Task: estimate the HSE06 (relaxed in HSE06) + transition-state theory with r²SCAN prefactors result for low-density a-InGaZnO₄ containing one V_O, ρ = 5.53 g cm⁻³ (168-atom cell, configuration 3) (remark: a learned potential made the glass; not checked against measurements; corrected for the glass's own relaxation).
Answer: activation energy of the defect's diffusivity (charge +2, 100 to 400 °C) 1.25 eV and log10 of the diffusivity's Arrhenius prefactor in cm²/s (charge +2, 100 to 400 °C) -1.9